PBEsol on HSE06 geometries predicts that $\mathrm{B_{Si}}$-$\mathrm{S_{O}}$ in α-quartz silicon dioxide (space group P3$_{2}$21, no. 154) (charge +2, spin 1/2, about C1 symmetry, nucleus: O with 1 S at 1.58 Å and 1 Si at 1.74 Å, 1.58 Å from the atom with the most spin) has a ¹⁷O A$_{iso}$ of -11.1 MHz, an A$_{dip}$(¹⁷O) (A∥ = A$_{iso}$ + 2A_dip) of -33.2 MHz, a ¹⁷O quadrupolar coupling constant C$_{Q}$ of -9.04 MHz and a net unpaired spin inside the atomic Voronoi polyhedron of 0.191 electrons.
DFT-r2SCAN gives vacancy-assisted Ge migration in niobium mononitride (space group P$\bar{6}$m2, no. 187) (on the Nb sublattice, in a pair with one Nb vacancy) a Bader charge on Ge in the most stable configuration of 1.22 e, a magnetic moment of Ge in the lowest-energy state of 0 μ_B, a defect relaxation volume in the ground state of -1.7 Å3 and a nearest germanium-nitrogen separation in the lowest-energy state of 1.84 angstrom.